Calculated properties

compound & space group & system & method & remark & result \\
\hline
Li1 Na1 Nb1 O6 Ta1 & R3 & - & DFT (r2SCAN) & - & directionally averaged hole effective mass (harmonic mean) 2.361 m_e; Li$_{2}$TaNbO$_{6}$–Na$_{2}$TaNbO$_{6}$ mixing energy (R3 endmembers as reference) 17.71 meV atom⁻¹ \\
As1 Ga4 P1 Sb2 & Pm & - & DFT (r2SCAN) & - & average volume per atom 24.9 A^3/atom \\
indium aluminum antimonide In$_{2}$AlSb$_{3}$ & P3m1 & (11$\bar{2}$0) face, 6.8 Å film & DFT (PBE) & - & E$_{vac}$ − E$_{CBM}$ 4.40 eV \\
intermetallic TiAg & P4/nmm & (110) face, 6.0 Å film & DFT-LDA & - & work function φ 4.36 eV \\
intermetallic Li$_{2}$AgSn & F$\bar{4}$3m & substitutional Au impurity at the Ag site (AuAg), 1 in 8 & PW91 & - & DOS near E$_{F}$ (about ±0.4 eV) 0.254 states/eV per atom \\
intermetallic Ni$_{3}$Cd$_{2}$Sn$_{2}$ & C2/m & (110) face, 11.6 Å film & DFT-LDA & - & theoretical bandgap energy 0.00 eV \\
TiNbC2 & R-3m & (10-10) surface, 3.6 Å film & DFT (PBE) & - & work function φ 3.60 eV \\
ordered Ga$_{0.5}$Al$_{0.5}$N & Pmn2$_{1}$ & substitutional P impurity at the N site (PN) (next to 3 Al and 1 Ga), 1 in 16 & DFT (PBEsol) & - & theoretical widest band gap in the vicinity of the Fermi level 2.462 eV; theoretical E$_{gap}$ (HOMO-LUMO) 2.462 eV \\
intermetallic IrCuAl$_{4}$ & I422 & - & PET-MAD-S 1.6 (machine-learned potential) & - & frequency of the highest optical mode at Γ in the computed cell 354.2 cm-1 \\
Al4 As2 P1 Sb1 & R3m & substitutional Ge impurity at the Sb site (GeSb), 1 in 4 & DFT (PBEsol) & - & ΔE$_{sub}$ 0.27 eV \\
gallium aluminum oxide GaAlO$_{3}$ & R$\bar{3}$ & (0001) face, 17.9 Å film & DFT (PBE) & - & mean nearest-neighbour (NN) spacing 1.886 Å; distance between the top and bottom atomic planes of the slab 15.93 Å; shortest interatomic contact 1.793 Å \\
intermetallic CoNiCu & Imm2 & (010) face, 5.4 Å film & DFT (PBE) & - & γ$_{surf}$ 2.09 J/m^2 \\
ordered Mg$_{0.2}$Zn$_{0.8}$O & Cm & neutral missing Zn atom (VZn) (site 3 of 4), 30-atom cell, from the pure elements & DFT (PBEsol) & - & defect formation enthalpy ΔH$_{f}$ 5.69 eV \\
kesterite Cu$_{2}$ZnSnS$_{4}$ & - & substitutional Sb impurity at the Sn site (SbSn), 1 in 4 & DFT (PBEsol) & - & theoretical E$_{gap}$ (HOMO-LUMO) 0.000 eV \\
C1 N1 Nb1 Zr1 & R3m & (11$\bar{2}$0) face, 9.6 Å film & DFT (PBE) & doubtful: it includes the strain energy of another functional's geometry & γ$_{surf}$ 2.69 J/m^2 \\
Hf2ZrSe6 & R-3 & neutral Hf vacancy, 36-atom cell, from the pure elements & MACE-MPA-0 (machine-learned potential) & doubtful: it includes the strain energy of another functional's geometry & defect formation enthalpy ΔH$_{f}$ 6.75 eV \\